| compound | space group | system | theory | remark | result |
|---|---|---|---|---|---|
| Au6AgIn3 | P21/m | - | rev-vdW-DF2 | doubtful: it includes the strain energy of another functional's geometry | enthalpy of formation -0.11 eV/atom |
| MnPd6Bi | P4/mmm | Pt_Pd (next to 2 Bi, 2 Mn and 8 Pd), substituted fraction x = 1/24 | DFT (PBEsol) | - | DOS within ~0.4 eV of EF 0.676 states/eV per atom; spin polarisation in the vicinity of the Fermi level 11.30 %; total spin moment per cell 18.77 Bohr magnetons; largest atomic spin magnetic moment 3.993 Bohr magnetons |
| Mg4RhCu3 | P4/mmm | H_i^{0}, supercell of 32 atoms | DFT (r2SCAN) | - | DOS within ~0.4 eV of EF 0.362 states/eV per atom |
| TiCrCo2 | P4/mmm | neutral Cr vacancy, 32-atom cell | PBEsol+DMFT | - | max. long-lived d moment (PM state) 3.124 Bohr magnetons; largest instantaneous d-shell moment m_inst 3.469 Bohr magnetons |
| La2Sn2O7 | Fd-3m | Si substituting for Sn, 1 in 8 | hybrid DFT (HSE06) | - | length of lattice vector a 10.61 Å; average nearest-neighbor distance at the 6-coordinate dopant site 1.862 Å; change in average atomic volume -2.546 % |
| Au5Ag | P4/mmm | neutral Au vacancy (site 3 of 3), 24-atom cell, Ag-rich | DFT (PBEsol) | - | defect formation energy 0.78 eV |
| CuGaTe2 | P3m1 | As_Te (next to 3 Cu and 1 Ga), substituted fraction x = 1/18 | DFT (r2SCAN) | - | length of lattice vector a 4.233 Å; c-axis lattice parameter 6.998 Å; average nearest-neighbor distance at the 4-coordinate dopant site 2.344 Å; change in average atomic volume -1.548 % |
| CaNiPN | - | film with its surfaces parallel to the (100) planes, slab thickness of about 7 Å, indexed in the ordered cell, Ca atoms nearest the surface replaced with Cd | DFT (PBEsol) | - | work function Φ 4.36 eV |
| Y4Ge2N | I4/mmm | Si_Ge, substituted fraction x = 1/10 | MACE-MPA-0 (machine-learned potential) | - | substitution energy E_sub 0.16 eV |
| UAuSn(11-20) surface | P63/mmc | d_slab = 5.0 Å | DFT (PBEsol) | - | ⟨dNN⟩ 2.889 Å; extent of the slab's atomic coordinates along the surface normal 2.917 Å; min. internuclear distance 2.882 Å |
| CoV | - | (110) film, about 10 Å thick, with Ru for the outermost Co | hybrid DFT (HSE06) | - | calculated E_gap 0.00 eV |
| MnIrPtGa | I-4m2 | neutral Ga vacancy, 32-atom cell, from the pure elements | MACE-MPA-0 (machine-learned potential) | - | defect formation energy 2.40 eV |